Computed values

ZrTi3N4 (Pm-3m) by AM05 => D(E) averaged from about 0.4 eV below to about 0.4 eV above E_F 0.408 states/eV per atom
Sn3CuO4 (P4mm), In substituting for Cu, 1 in 4 by DFT (LDA) => D(E) averaged from about 0.4 eV below to about 0.4 eV above E_F 0.193 states/eV per atom
platinum diselenide (PtSe2), substitutional Bi impurity at the Pt site in a sheet, 8.33% Bi-doped by DFT-PBEsol => D(E) averaged from about 0.4 eV below to about 0.4 eV above E_F 0.094 states/eV per atom
nickel monoaluminide (NiAl) (Cmmm), substitutional Mn impurity at the Ni site, 25% Mn-doped, under +1.6% (110) epitaxial strain by DFT-PBE => D(E) averaged from about 0.4 eV below to about 0.4 eV above E_F 0.397 states/eV per atom
TiGa3 (Pm-3m), neutral Ti vacancy, 32-atom cell by DFT-r2SCAN => D(E) averaged from about 0.4 eV below to about 0.4 eV above E_F 0.417 states/eV per atom
TaNbWP3 (P3m1), neutral antisite P on the W sublattice, supercell of 24 atoms by DFT-PBE => D(E) averaged from about 0.4 eV below to about 0.4 eV above E_F 0.320 states/eV per atom
V6Ni16Si7 G-phase, substitutional Sb impurity at the Si site (site 2 of 2), 1 of 7 replaced by DFT-PBE => D(E) averaged from about 0.4 eV below to about 0.4 eV above E_F 0.927 states/eV per atom, DOS spin polarization near E_F 18.00 %, total spin magnetic moment of the cell 8.778 Bohr magnetons, max. atomic spin moment m_s 1.062 Bohr magnetons
TiAlGa2O6 (R3) by DFT-r2SCAN => D(E) averaged from about 0.4 eV below to about 0.4 eV above E_F 0.271 states/eV per atom, DOS spin polarization near E_F 99.32 %, max. atomic spin moment m_s 0.899 Bohr magnetons